{"formula": "hydroxyl-covered (0001) face of alpha-Al2O3 with 15.3 bridged OH groups/nm²", "case": "band of the antisymmetric deformation of CH3 bonded to O (mixed with the antisymmetric deformation of CH3 bonded to C; 2 modes per cell) at the reacting site after the step O-H* + Hf(MeCp)2Me(OMe) → O-Hf(MeCp)2(OMe)* + CH4, in-plane cell area of 1.4 nm²", "xc": "DFT-PBEsol", "remark": "such values missed their lab check in r2SCAN+rVV10; the product may have lower forms", "harmonic vibrational frequency (intensity-weighted average) [cm^-1]": 1417}
{"formula": "alpha-quartz SiO2", "sg": "P3221, no. 154", "case": "Ge_Si-Al_Si associate, charge 0, spin 1/2, about C1 symmetry, nucleus: Al with 4 O at 1.69 to 1.84 Å, part of the defect, 1.84 Å from the atom with the most spin", "xc": "DFT-HSE06", "remark": "HSE06, which gave the structure, may spread the hole too far; the isotropic part lacks core polarization", "smallest-magnitude principal value of the ²⁷Al hyperfine tensor [MHz]": -22.7, "intermediate-magnitude principal value of the ²⁷Al hyperfine tensor [MHz]": -24.8, "largest-magnitude principal value of the ²⁷Al hyperfine tensor [MHz]": -25.3}
{"formula": "a-InGaZnO4 model prepared by cooling at 270 K/ps", "case": "In atom (bonded to 5 O at 2.09 to 2.19 Å), quenched, defect-free, sample ID 5", "xc": "r2SCAN with semicore states", "remark": "such values missed their lab check, which had only other elements; a learned potential made the glass; the sign means little, as η is near 1", "QCC C_Q for In-115 [MHz]": -214}
{"formula": "O-covered Ru(0001) (8.9 O atoms per nm² on the terrace)", "case": "etch step *RuO + *O → RuO2(g) (the Ru is an adatom, and takes O from the terrace), surface area of 1.01 nm² per cell", "xc": "RPBE//r2SCAN+rVV10", "remark": "not checked against measurements; a structure isn't fully relaxed; its electronic state is in doubt; the open-shell product is less sure", "overall energy barrier, desorption included (largest energy rise from any state to any later state) [eV]": 2.71}
{"formula": "monoclinic HfO2", "case": "F_i defect", "xc": "DD-RSH-CAM", "remark": "a lower state may be missing; the guest may have taken a host atom's site; this method missed its lab check", "q_max (stable charge states) [e]": 1}
{"formula": "adsorbate-free W(110)", "case": "Cl atom (in ClMoO2; bonded to Mo, and to W of the surface) of reacted MoO2Cl2 (split into ClMoO2 (on W) and Cl (on W)), coverage 0.88 × 10¹⁴ cm⁻²", "xc": "r2SCAN ΔSCF on r2SCAN+rVV10 geometries", "remark": "not checked against measurements; other products may be lower", "Cl 2p3/2 core-electron binding energy shift (ΔCEBE) relative to Cl bound to Mo in an isolated MoO2Cl2 molecule once the adsorbate-free substrate's work function is added [eV]": -2.77, "initial-state term of ΔEB(Cl 2p3/2) relative to Cl attached to Mo in MoO2Cl2 gas, after adding the work function Φ of the adsorbate-free surface [eV]": -0.14, "final-state effect on the Cl 2p3/2 core-electron binding energy shift from Cl bonded to Mo in gaseous MoO2Cl2, with energy scales aligned by adding the adsorbate-free surface's work function [eV]": -2.63}
{"formula": "HI adsorbed on Br-precovered Mo(110) with 6.2 Br atoms per nm²", "case": "in-plane cell area 1.12 nm²", "xc": "r2SCAN+rVV10//rev-vdW-DF2", "remark": "the same calculation in rev-vdW-DF2 missed its lab check on clean surfaces", "adsorbate binding energy (negative = attractive) [eV]": -0.69}
{"formula": "a vacancy of Se in free-standing monolayer PdSe2 (pentagonal)", "xc": "rev-vdW-DF2", "remark": "such values missed their lab check", "E(−/2−) - E_VBM [eV]": 1.94, "E_CBM - E(−/2−) [eV]": -0.55, "ε(-1/-2) vs. vacuum [eV]": -3.65}
{"formula": "CO/Ge(100) adsorption system, bare p(2×2) substrate with buckled dimers", "case": "not dissociated, surface concentration 0.78E14 cm-2", "xc": "r2SCAN+rVV10", "total Bader charge summed over the adsorbate atoms, net of nuclear charge [e]": -0.19, "vacuum-level change caused by the adsorbate [eV]": -0.09}
{"formula": "free-standing ZrO2 slab (parent phase: monoclinic P21/c, orientation: (110), cation layers: 12)", "case": "pristine surface", "xc": "LDA on r2SCAN+rVV10 geometries", "remark": "not checked against measurements", "surface energy γ (mean of both faces) [J/m²]": 1.56, "E_rel (reference: bulk monoclinic P21/c) [meV per cation]": 313.7, "absolute electrostatic potential energy difference between the vacuum regions on either side of the slab [eV]": 0.00}
{"formula": "H-passivated Si(111) surface with one H bonded to each top-layer Si", "case": "band of the rock of CH3 bonded to C (mixed with the C-C stretch of CH3 bonded to C; the higher in wavenumber of 2 such; 3 modes per cell) at the reacting site after the step Si-H* + Hf(NEtMe)4 → Si-Hf(NEtMe)3* + HNEtMe, in-plane cell area of 1.2 nm²", "xc": "rev-vdW-DF2", "remark": "the product may have lower forms", "harmonic vibrational frequency (intensity-weighted average) [cm^-1]": 1041}